First-principles data

## h-BN [P63/mmc], Al on B's site next to B on N's site, at the measured lattice, charge -1, spin 1/2, about Cs symmetry, nucleus: N with 3 B at 1.46 to 1.59 Å and 1 Al at 2.05 Å, 2.86 Å from the atom with the most spin
HSE06 results
isotropic ¹⁴N hyperfine coupling a: 2.11 MHz
axial ¹⁴N hyperfine coupling b (A∥ = a + 2b): 0.36 MHz
quadrupole coupling eQVzz/h of ¹⁴N: -0.46 MHz
field-gradient asymmetry η: 0.00
net spin on the atom (in its Voronoi cell): 0.004 electrons
net s spin on the atom (in its PAW sphere): 0.001 electrons

## wurtzite AlN [P63mc], B on Al's site next to Mg on Al's site, charge 0, spin 1/2, about Cs symmetry, nucleus: N with 1 B at 1.47 Å, 2 Al at 1.90 to 1.91 Å and 1 Mg at 2.12 Å, 3.26 Å from the atom with the most spin
HSE06 results
isotropic ¹⁴N hyperfine coupling a: 2.01 MHz
axial ¹⁴N hyperfine coupling b (A∥ = a + 2b): 1.38 MHz
net spin on the atom (in its Voronoi cell): 0.024 electrons
net s spin on the atom (in its PAW sphere): 0.001 electrons
net p spin on the atom (in its PAW sphere): 0.017 electrons

## gallium mononitride (GaN), complex of Ca replacing Ga and Cd replacing Ga (Ca<sub>Ga</sub>–Cd<sub>Ga</sub>), charge -1, spin 1/2, about Cs symmetry, nucleus: N with 3 Ga at 1.90 to 1.91 Å and 1 Cd at 2.16 Å, 3.34 Å from the atom with the most spin, mean of 2 alike
DD-PBE0 on HSE06 geometries results
isotropic ¹⁴N hyperfine coupling a: 1.99 MHz
axial ¹⁴N hyperfine coupling b (A∥ = a + 2b): 2.36 MHz
quadrupole coupling eQVzz/h of ¹⁴N: -0.66 MHz
net spin on the atom (in its Voronoi cell): 0.042 electrons

## beta-Si3N4 [P63/m], Al on Si's site next to Ti on Si's site, charge 0, spin 1/2, about C1 symmetry, nucleus: N with 2 Si at 1.77 Å and 1 Al at 1.90 Å, with the most spin
HSE06 results
isotropic ¹⁴N hyperfine coupling a: 24.5 MHz
axial ¹⁴N hyperfine coupling b (A∥ = a + 2b): 34.1 MHz
quadrupole coupling eQVzz/h of ¹⁴N: 3.95 MHz
field-gradient asymmetry η: 0.51
net spin on the atom (in its Voronoi cell): 0.687 electrons
net s spin on the atom (in its PAW sphere): 0.018 electrons